First-principles data

r2SCAN+rVV10 predicts that a hexagonal BN(0001)/CaMg2N2(10-11) junction, lattice match 3 has a work of separation of 0.595 J/m², a shortest distance across of 1.60 Å and an interface dipole of 0.519 eV.

r2SCAN gives Ti2Zr2CdCa3O12 (P4_2, No. 77) a calculated band gap of 2.97 eV.

r2SCAN+rVV10 with HSE06 band edges predicts that LaOF(101) on top of hexagonal CdS(10-10) has a valence offset (film less substrate) of -1.29 eV and a conduction offset (film less substrate) of 2.92 eV.

r2SCAN+rVV10 predicts that a BaSnO3(100)/PbS(100) junction has a work of separation of 1.74 J/m², a shortest distance across of 2.51 Å and an interface dipole of 0.0712 eV.

r2SCAN gives the Rh2CoFe4Mn(113) surface (P4/nmm, No. 129) a surface energy of 2.40 J/m².

r2SCAN+rVV10 with HSE06 band edges predicts that SrF2(111) on top of cubic SrZrO3(100), lattice match 3 has a valence offset (film less substrate) of -3.44 eV and a conduction offset (film less substrate) of 0.781 eV.

r2SCAN+rVV10 gives a FePt(101)/MgH2(101) junction a shortest distance across of 1.68 Å and an interface dipole of 0.610 eV.

r2SCAN+rVV10 predicts that Fm-3m NiSi2(111) on P21/c HfO2(10-1) has a shortest distance across of 1.67 Å and an interface dipole of 0.868 eV.

r2SCAN+rVV10 with HSE06 band edges gives I41/amd LuVO4(110) on I41/amd YVO4(110), fit 2 a valence offset (film less substrate) of 0.233 eV and a conduction offset (film less substrate) of 0.200 eV.

r2SCAN+rVV10 gives a WC(10-10)/SnSe(100) [Pnma] junction (remark: this method failed a lab check: work of separation) a work of separation of 0.771 J/m².

r2SCAN+rVV10 with HSE06 band edges gives a film of hexagonal C(0001) on LaOCl(001) (remark: this method failed a lab check: a barrier's change between two metals on one substrate) an electron barrier of 1.86 eV and a hole barrier of 3.75 eV.

r2SCAN+rVV10 gives a bcc W(110)/Ge(110) junction a shortest distance across of 2.47 Å and an interface dipole of 0.188 eV.

HSE06 gives GaIn3N4 (Pmn2_1, No. 31) a calculated band gap of 1.13 eV.

r2SCAN gives Ta4NiP (Pmc21) a formation energy of -0.46 eV per atom.

r2SCAN+rVV10 gives a ThRh3(110)/CaMg2Bi2(0001) junction (remark: this method failed a lab check: work of separation) a work of separation of 2.62 J/m².

a dielectric-dependent hybrid with spin–orbit coupling gives a K0.5Na0.5SbO3/AgTa0.5Nb0.5O3 heterostructure, coherently strained to (001)-oriented GdScO3 a hole barrier from the first layer into the second of -1.09 eV, a calculated first layer's gap of 2.19 eV and a calculated second layer's gap of 2.72 eV.

r2SCAN with HSE06 band edges predicts that Ti3SiC2/ZnS(110) (remark: this method failed a lab check: a barrier's change between two contacts on one III–V crystal; this method failed a lab check: a barrier's change between two nitrides or other such compounds on Si or Ge) has an electron barrier of 1.05 eV and a hole barrier of 2.31 eV.

r2SCAN+rVV10 with HSE06 band edges gives Fm-3m Mg2Sn(111) on R-3m RbTmS2(0001) (remark: 4f levels left out) a valence offset (film less substrate) of 0.178 eV and a conduction offset (film less substrate) of -2.96 eV.

r2SCAN predicts that Al4PtIrNi8Ti2 (P4/mmm, No. 123) has a magnetic moment of 0.00 μB per atom.

r2SCAN gives Tc2Ti4O (Fd-3m, No. 227) a volume of 13.9 Å³ per atom.

r2SCAN+rVV10 gives I4/mmm TiH2(101) on Pna21 MgGeN2(010), fit 3 a shortest distance across of 1.85 Å and an interface dipole of 0.103 eV.

r2SCAN+rVV10 with HSE06 band edges gives Ir(001) bonded to HfGeO4(001) an electron barrier of 2.34 eV.

r2SCAN+rVV10 predicts that monolayer SnS on Ti2CCl2 has a unrelaxed work of separation of 0.248 J/m², a spacing of 3.38 Å, a work function of the contact of 4.72 eV and a change of vacuum level on adding the sheet of 0.0399 eV.

r2SCAN+rVV10 predicts that a Mo(111)/Ti2O3(0001) junction has a work of separation of 2.79 J/m², a shortest distance across of 2.15 Å and a contact potential of 0.483 eV.

r2SCAN predicts that the (001) surface of BeZnGa4SnGeP8 (P-421m) (remark: may be polar) has a surface energy of 1.13 J/m².

r2SCAN predicts that Nb2PS (P-6m2) has a density of 6.53 g/cm³, an energy above competing phases of 22 meV/atom, a cohesive energy of 5.94 eV/atom and a states at Fermi level of 0.49 per eV per atom.

TASK predicts that HfOS (P213) has a calculated excess of the least direct gap over the band gap in TASK of 0.75 eV.

r2SCAN with hybrid band edges gives the Al2Zr2O7/4H-SiC insulator-semiconductor interface (remark: a learned potential made the glass) a hole barrier of 2.51 eV.

r2SCAN+rVV10 with HSE06 band edges predicts that CaS(100) on top of Li2S(111) has a valence offset (film less substrate) of 0.114 eV and a conduction offset (film less substrate) of -0.815 eV.

r2SCAN+rVV10 predicts that a ScNbO4(010)/cubic C(100) junction has a work of separation of 2.35 J/m², a shortest distance across of 1.43 Å and an interface dipole of -1.87 eV.

r2SCAN+rVV10 gives a BaF2(111)/AlSb(111)B junction, lattice match 2 a work of separation of 0.679 J/m², a shortest distance across of 1.74 Å and an interface dipole of -0.988 eV.

r2SCAN+rVV10 with HSE06 band edges predicts that NaF(100) on top of Ca3PN(110) has a valence offset (film less substrate) of -6.96 eV and a conduction offset (film less substrate) of 0.255 eV.